r²SCAN gives HgAg2GeS4 (I-42m) a largest longitudinal e of 0.37 C/m², a largest longitudinal d of 9.0 pC/N, a largest shear d of 20.2 pC/N, a size of hydrostatic d of 0.0 pC/N, a largest longitudinal g of 70.2 mV m/N and a largest thickness coupling k2 of 1.2 %.
r2SCAN+SOC predicts that electrons in AgP3O8 (C2/m) has a Seebeck coefficient at 600 K (doping 1e+18 per cm³) of -509 μV/K, a Seebeck coefficient at 600 K (doping 1e+19 per cm³) of -313 μV/K and a Seebeck coefficient at 600 K (doping 1e+20 per cm³) of -136 μV/K.
r2SCAN+SOC gives AgScSnS4 (Imma) (remark: The undoped crystal's own electrons and holes change the coefficient by 10 μV/K or more up to 10¹⁹ per cm³ at 600 K and up to 10²⁰ at 900 K, and the second set's often at heavier doping and lower temperature too. Those values, of which some even have their sign reversed, hang on the gap, and on giving electrons and holes the same relaxation time. r2SCAN usually makes a gap too narrow. HSE06 gives these bands a gap of 0.92 eV) a undoped Seebeck coefficient with scattering by density of states (300 K) of -609 μV/K, a undoped Seebeck coefficient with scattering by density of states (600 K) of -308 μV/K and a undoped Seebeck coefficient with scattering by density of states (900 K) of -206 μV/K.
r2SCAN+U gives MnZnSrF6 (P312) a mean on site force constant (Sr) of 119 N/m, a mean on site force constant (Zn) of 182 N/m, a mean on site force constant (Mn) of 179 N/m and a mean on site force constant (F) of 90 N/m.